Computed values

compound; space group; theory; avg. screening shift (Al 2p3/2) [eV]
NaAg6Al6; Immm; DFT (r2SCAN); 0.02
NaCu3Al9; C2/m; DFT (r2SCAN); -0.01
NaZnAl; Imma; DFT (r2SCAN); -0.08